compound & symmetry & functional & result \\
\hline
CsRbMg2As2 & P4mm & PET-OMAD-S (machine-learned potential) & shear modulus (VRH average) 15.02 GPa; modulus of elasticity (Hill average) 36.83 GPa; C11 56.24 GPa; C12 9.26 GPa; C13 13.01 GPa; C33 27.64 GPa \\
Co4GaAl3 & Pmmm & PET-OMat-S (machine-learned potential) & shear modulus (VRH average) 89.36 GPa; modulus of elasticity (Hill average) 229.0 GPa; Poisson's ratio (Voigt–Reuss–Hill average) 0.281; longitudinal wave speed c_L in a polycrystal 6.540 km s⁻¹; transverse sound velocity v_t of the polycrystalline aggregate 3.607 km s⁻¹; θ_D from elastic constants 527.5 K \\